First-principles data

## bare (110) face of tungsten, HfCl4 adsorbed on a full inhibitor layer of aniline (bound by aniline → C6H6N* + ½ H2; 2.7 per nm²), 1.48 nm² cell
transition-state theory on r2SCAN+rVV10 results
remark: not checked against measurements; with estimated vibrations
activation energy for molecular desorption from the Arrhenius equation at 250 °C: 0.70 eV
lg(A/s⁻¹) for desorption of the undissociated molecule, T = 250 °C: 18.3
log10[k<sub>des</sub>,mol (s⁻¹)] at 150 °C: 9.9
log10[k<sub>des</sub>,mol (s⁻¹)] at 250 °C: 11.5
log10[k<sub>des</sub>,mol (s⁻¹)] at 350 °C: 12.6

## clean TiN(100), bis(cyclopentadienyl)nickel adsorbed, 1.16 nm² cell
transition-state theory on optB88-vdW//r2SCAN+rVV10 results
remark: not checked against measurements; the adsorbed molecule has a nearly broken bond
activation energy for molecular desorption from the Arrhenius equation at 250 °C: 2.08 eV
log10[k<sub>des</sub>,mol (s⁻¹)] at 150 °C: -8.0
log10[k<sub>des</sub>,mol (s⁻¹)] at 250 °C: -3.2
log10[k<sub>des</sub>,mol (s⁻¹)] at 350 °C: 0.0
log10[k<sub>des</sub>,mol (s⁻¹)] at 450 °C: 2.3

## a-HfO<sub>2</sub> slab with 6.7 surface OH per nm², GeCl4 adsorbed, 1.19 nm² cell
transition-state theory on r2SCAN+rVV10 results
remark: not checked against measurements; one patch of a glass that a learned potential made
activation energy for molecular desorption from the Arrhenius equation at 250 °C: 1.24 eV
lg(A/s⁻¹) for desorption of the undissociated molecule, T = 250 °C: 17.8
log10[k<sub>des</sub>,mol (s⁻¹)] at 150 °C: 3.0
log10[k<sub>des</sub>,mol (s⁻¹)] at 250 °C: 5.8
log10[k<sub>des</sub>,mol (s⁻¹)] at 350 °C: 7.8
log10[k<sub>des</sub>,mol (s⁻¹)] at 450 °C: 9.1

## a-SiO<sub>2</sub> slab with 4.1 surface OH per nm², dicarbonyl(cyclopentadienyl)cobalt adsorbed on a full inhibitor layer of (dimethylamino)trimethylsilane (bound by SiMe3(NMe2) + H* → SiC3H9* + C2H7N; 2.8 per nm²), less one molecule per cell,, 1.45 nm² cell
transition-state theory on optB88-vdW//r2SCAN+rVV10 results
remark: not checked against measurements; one patch of a glass that a learned potential made; the slab has a lower form; with estimated vibrations
activation energy for molecular desorption from the Arrhenius equation at 250 °C: 0.73 eV
log10[k<sub>des</sub>,mol (s⁻¹)] at 150 °C: 8.5
log10[k<sub>des</sub>,mol (s⁻¹)] at 250 °C: 10.2
log10[k<sub>des</sub>,mol (s⁻¹)] at 350 °C: 11.3

## bare (0001) face of ruthenium, tetrakis(dimethylamido)hafnium adsorbed on a full inhibitor layer of phenol (bound by phenol → C6H5O* + ½ H2; 2.5 per nm²), less one molecule per cell,, 1.57 nm² cell
transition-state theory on rev-vdW-DF2//r2SCAN+rVV10 results
remark: not checked against measurements; with estimated vibrations
activation energy for molecular desorption from the Arrhenius equation at 250 °C: 0.79 eV
log10[k<sub>des</sub>,mol (s⁻¹)] at 150 °C: 9.6
log10[k<sub>des</sub>,mol (s⁻¹)] at 250 °C: 11.4
log10[k<sub>des</sub>,mol (s⁻¹)] at 350 °C: 12.7